DFT results

We ran DFT-PBEsol on Si4TiV (space group No. 22) and found that its average volume per atom is 13.1 Å³/atom. We ran DFT-PBE on O5TiW (space group No. 26) and found that its average volume per atom is 16.6 Å³/atom. We ran DFT-r2SCAN on ordered Ga0.5Al0.5As (space group No. 31) and found that its average volume per atom is 22.8 Å³/atom. We ran PET-OMAD-S (machine-learned potential) on RuTeTi (space group No. 216) (biaxially strained by +4.5% in the (111) plane) and found that its average volume per atom is 19.5 Å³/atom.